PBEsol+DMFT run on fluorite-type cobalt disilicide finished: maximum dynamically screened moment of a d shell in the paramagnetic state = 0.047 μ_B, maximum equal-time d-shell moment = 1.274 μ_B
PBEsol+DMFT run on VAu6Ag (P4/mmm, tetragonal) finished: maximum dynamically screened moment of a d shell in the paramagnetic state = 3.254 μ_B, maximum equal-time d-shell moment = 3.426 μ_B
PBEsol+DMFT run on Ni2CuAgSn2 (Amm2, orthorhombic) finished: maximum dynamically screened moment of a d shell in the paramagnetic state = 0.052 μ_B, maximum equal-time d-shell moment = 0.946 μ_B, quasi-particle mass in units of the bare band mass = 1.176
PBEsol+DMFT run on Ru4IrCo5 (P3m1) finished: maximum dynamically screened moment of a d shell in the paramagnetic state = 0.881 μ_B, maximum equal-time d-shell moment = 1.657 μ_B
PBEsol+DMFT run on Zr2Fe3Ge (P63/mmc, hexagonal), Si(Ge), 1 of 6 replaced finished: maximum dynamically screened moment of a d shell in the paramagnetic state = 1.159 μ_B, maximum equal-time d-shell moment = 2.079 μ_B
PBEsol+DMFT run on Fe7Co5Ni2 (P4/mmm, tetragonal) finished: maximum dynamically screened moment of a d shell in the paramagnetic state = 2.540 μ_B, maximum equal-time d-shell moment = 2.747 μ_B
PBEsol+DMFT run on CoHfF6 (Fm-3m, cubic) finished: maximum dynamically screened moment of a d shell in the paramagnetic state = 2.923 μ_B, maximum equal-time d-shell moment = 2.937 μ_B
PBEsol+DMFT run on Co2FeAl (Fm-3m, cubic), Cu(Fe), doped with 25% copper finished: maximum dynamically screened moment of a d shell in the paramagnetic state = 2.524 μ_B, maximum equal-time d-shell moment = 2.750 μ_B
PBEsol+DMFT run on Nb2Mn3Ir (P63/mmc, hexagonal), neutral Mn(Nb), cell size N_atoms = 36 finished: maximum dynamically screened moment of a d shell in the paramagnetic state = 3.115 μ_B, maximum equal-time d-shell moment = 3.408 μ_B
PBEsol+DMFT run on ScMnGe (P4/nmm), Fe substituting for Mn, 1 in 8 finished: maximum dynamically screened moment of a d shell in the paramagnetic state = 2.360 μ_B, maximum equal-time d-shell moment = 2.863 μ_B
PBEsol+DMFT run on FeAuSb4 (P21/c, monoclinic), Pd(Au), 1 of 4 replaced finished: maximum dynamically screened moment of a d shell in the paramagnetic state = 0.358 μ_B, maximum equal-time d-shell moment = 1.712 μ_B
PBEsol+DMFT run on D019 Mn3Ge finished: maximum dynamically screened moment of a d shell in the paramagnetic state = 3.068 μ_B, maximum equal-time d-shell moment = 3.355 μ_B
PBEsol+DMFT run on TaNb2VN4 (P3m1, trigonal), neutral v(V), cell size N_atoms = 32 finished: maximum dynamically screened moment of a d shell in the paramagnetic state = 0.509 μ_B, maximum equal-time d-shell moment = 1.748 μ_B
PBEsol+DMFT run on Mn3FeP2 (Pm, monoclinic), Cr(Fe), 1 of 4 replaced finished: maximum dynamically screened moment of a d shell in the paramagnetic state = 3.056 μ_B, maximum equal-time d-shell moment = 3.324 μ_B
PBEsol+DMFT run on CuNb2O6 (P-1), (100) surface, 7.3 Å film (remark: not the ground state) finished: maximum dynamically screened moment of a d shell in the paramagnetic state = 0.841 μ_B, maximum equal-time d-shell moment = 0.938 μ_B
PBEsol+DMFT run on CaRuO4 (I41, tetragonal), neutral Cu(i), cell size N_atoms = 24 (remark: doubtful: the run may have ended in a false, metastable or unconverged electronic or spin state) finished: maximum dynamically screened moment of a d shell in the paramagnetic state = 1.454 μ_B, maximum equal-time d-shell moment = 2.070 μ_B
PBEsol+DMFT run on Hf2NiAsP (P63/mmc), (10-10) surface, 6.5 Å film finished: maximum dynamically screened moment of a d shell in the paramagnetic state = 0.065 μ_B, maximum equal-time d-shell moment = 1.030 μ_B, quasi-particle mass in units of the bare band mass = 1.068
PBEsol+DMFT run on CoPtNi2Al4 (P4mm, tetragonal), (110) facet, thickness t = 4.1 Å finished: maximum dynamically screened moment of a d shell in the paramagnetic state = 1.214 μ_B, maximum equal-time d-shell moment = 1.655 μ_B, quasi-particle mass in units of the bare band mass = 2.643
PBEsol+DMFT run on Sr4RuGaO8 (Cmmm, orthorhombic), neutral V(Sr) (site 1 of 2), cell size N_atoms = 28 (remark: not the ground state) finished: maximum dynamically screened moment of a d shell in the paramagnetic state = 1.482 μ_B, maximum equal-time d-shell moment = 2.125 μ_B
PBEsol+DMFT run on TiPt2Zn2 (C2/m, monoclinic) finished: maximum dynamically screened moment of a d shell in the paramagnetic state = 0.217 μ_B, maximum equal-time d-shell moment = 1.623 μ_B, quasi-particle mass in units of the bare band mass = 1.150
PBEsol+DMFT run on W5Mo2C7 (P-6m2, hexagonal), Zr(W) (site 1 of 3), doped with 20% zirconium finished: maximum dynamically screened moment of a d shell in the paramagnetic state = 0.000 μ_B, maximum equal-time d-shell moment = 1.708 μ_B
PBEsol+DMFT run on BaMo2F8 (Immm), (010) surface, 12.5 Å film (remark: not the ground state) finished: maximum dynamically screened moment of a d shell in the paramagnetic state = 2.884 μ_B, maximum equal-time d-shell moment = 2.975 μ_B
PBEsol+DMFT run on A15 Cr3Ge, Cd(Ge), 1 of 8 replaced finished: maximum dynamically screened moment of a d shell in the paramagnetic state = 0.207 μ_B, maximum equal-time d-shell moment = 1.996 μ_B
PBEsol+DMFT run on W2VSnS8 (Cm, monoclinic) finished: maximum dynamically screened moment of a d shell in the paramagnetic state = 0.407 μ_B, maximum equal-time d-shell moment = 1.858 μ_B
PBEsol+DMFT run on TiFeAl2 (F-43m) finished: maximum dynamically screened moment of a d shell in the paramagnetic state = 0.000 μ_B, maximum equal-time d-shell moment = 1.729 μ_B
PBEsol+DMFT run on Ni3GeS4 (I-42m, tetragonal), Sb(Ni) (site 1 of 2), 1 of 12 replaced finished: maximum dynamically screened moment of a d shell in the paramagnetic state = 0.280 μ_B, maximum equal-time d-shell moment = 1.061 μ_B
PBEsol+DMFT run on Mn23C6 (Fm-3m, cubic) finished: maximum dynamically screened moment of a d shell in the paramagnetic state = 1.088 μ_B, maximum equal-time d-shell moment = 2.298 μ_B
PBEsol+DMFT run on ZrMn6AlInSn4 (P-6m2, hexagonal) finished: maximum dynamically screened moment of a d shell in the paramagnetic state = 3.044 μ_B, maximum equal-time d-shell moment = 3.333 μ_B
PBEsol+DMFT run on MgV2O5 (Cmcm, orthorhombic), Cd(V), doped with 25% cadmium finished: maximum dynamically screened moment of a d shell in the paramagnetic state = 0.993 μ_B, maximum equal-time d-shell moment = 1.641 μ_B
PBEsol+DMFT run on BaRhBiO6 (P312), neutral Rh interstitial, 27-atom cell finished: maximum dynamically screened moment of a d shell in the paramagnetic state = 0.644 μ_B, maximum equal-time d-shell moment = 1.396 μ_B
PBEsol+DMFT run on Nb2CoRh (C2/m, monoclinic) finished: maximum dynamically screened moment of a d shell in the paramagnetic state = 0.282 μ_B, maximum equal-time d-shell moment = 1.746 μ_B, quasi-particle mass in units of the bare band mass = 1.274
PBEsol+DMFT run on Mn2Al (I4/mmm, tetragonal), Co(Mn), 1 of 18 replaced finished: maximum dynamically screened moment of a d shell in the paramagnetic state = 0.494 μ_B, maximum equal-time d-shell moment = 2.060 μ_B